DFT results

| compound | system | method | remark | result |
|---|---|---|---|---|
| interstitial hydrogen in amorphous indium tin oxide (In:Sn = 5:1) | mean across sites | DFT-HSE06 | a learned potential made the glass; not checked against measurements; in r2SCAN it would probably ionise first at most sites; a larger cell would probably lower r2SCAN's barrier at some sites | ΔE‡ of the lowest-barrier H hop among metals, defect charge -1 0.83 eV |
| interstitial F in amorphous In2O3 | mean over sites | DFT-r2SCAN | a learned potential made the glass; not checked against measurements; a lower hop is often missed; one hop doesn't show how mobile it is | lowest single-hop migration barrier of F, charge -1 0.94 eV |
| O2 interstitial in amorphous InGaZnO4 with a low mass density of 5.53 g cm⁻³ | mean over sites next to voids | DD-PBE0 | a learned potential made the glass; not checked against measurements; it may sooner change its charge at most sites; a lower hop is often missed; one hop doesn't show how mobile it is | minimum energy barrier for one O2 hop to another site at charge 0 1.62 eV |